compound, space group, case, method, remark, EA [eV], experimental value
GaAlP2, I-42d, "(110) surface, 3.9 Å film", r²SCAN+D3(BJ), -, 3.7, -
trigonal In3NAs2, P3m1, "(11-20) slab, slab thickness = 4.0 Å", DFT (PBE), -, 3.8, -
trigonal SnCd2Se2Te, P3m1, "(11-20) slab, slab thickness = 8.4 Å", DFT (PBEsol), -, 4.1, -
double perovskite MgLa2TiO6, -, "(010) slab, slab thickness = 5.6 Å", DFT (PBEsol), -, 1.9, -
rhombohedral lithium gallium selenide, R3m, "(11-20) slab, slab thickness = 4.1 Å", DFT (LDA), -, 4.0, -
trigonal CdZnO2, P3m1, "(11-20) slab, slab thickness = 3.4 Å", PBEsol+D3(BJ), -, 4.5, -
wurtzite cadmium sulfide, P63mc, "(10-10) slab, slab thickness = 14.3 Å", SCAN, -, 4.5, CdS (P63mc): electron affinity = 4.5 eV
InGaS2, R3m, "sheet, 2 layers", PBE+D4, doubtful, 4.8, -
orthorhombic Ga2AlP3, Imm2, "(100) slab, slab thickness = 11.7 Å", PBE+D3, -, 4.2, -
rhombohedral Zn2SSe, R3m, "(11-20) slab, slab thickness = 5.9 Å", DFT (PBE), -, 3.7, -
orthorhombic RbKS3, Cmc21, "(100) slab, slab thickness = 14.7 Å", SCAN, -, 3.1, -
orthorhombic antimony trisulfide, Pnma, "2D form, 2-layer", HSE06@PBE, "doubtful: the step to a band edge, which was taken from another method's bands, may not hold here", 3.9, -
Mo4SeS3Te4, -, 2D form, DFT (PBEsol), doubtful, 4.6, -
CoIrCl6, C2, "sheet, 2 layers", rev-vdW-DF2, -, 5.5, -
α-germanium telluride, -, "(11-20) slab, slab thickness = 10.4 Å", LAK, -, 4.0, "GeTe (R3m): electron affinity = 4.2 eV (2e+20 carriers per cm³, from Al-Al2O3-GeTe junction, tunnelling)"
tetragonal thallium gallium telluride, I4/mcm, "(101) slab, slab thickness = 7.9 Å", DFT (LDA), -, 4.2, -
monoclinic ZnGeCl6, C2, "2D form, 1 layer thick", PBEsol+D3, -, 4.8, -
trigonal CdHgSe2, P3m1, "(11-20) slab, slab thickness = 6.5 Å", DFT (PBE), -, 4.0, -
γ-GaSe, R3m, "sheet, 2 layers", r²SCAN+D4, -, 3.6, GaSe (phase not stated): electron affinity = 3.35 eV
rock salt yttrium arsenide, Fm-3m, "(001) slab, slab thickness = 5.8 Å", DFT (r2SCAN), -, 3.9, -
orthorhombic TlGaAlP3, Imm2, "(010) slab, slab thickness = 4.0 Å", vdW-DF-cx, -, 4.0, -
monoclinic sodium antimonite, C2/c, "(001) slab, slab thickness = 4.4 Å", DFT (r2SCAN), -, 2.1, -
α-cristobalite silica, -, "(100) slab, slab thickness = 10.2 Å", DFT (PBE), -, 4.9, "SiO2 (amorphous): electron affinity = 0.9 eV (300 K, approximate)"
rhombohedral In4NPAs2, R3m, "(11-20) slab, slab thickness = 8.1 Å", DFT (PBEsol), -, 4.5, -